Y2In2Se3S3 (P1) was studied in LDA (remark: doubtful: it includes the strain energy of another functional's geometry), where its energy of mixing from YInSe3 and YInS3 in the R3c structure equals 4.842 meV/atom.